Computed values

PBE+D3(BJ) predicts that MgSnO2 (P4/nmm) has an a-axis length of 3.881 Å, a c lattice constant of 7.708 Å, a density of 5.007 g/cm3 and an average nearest-neighbor distance of 2.062 Å.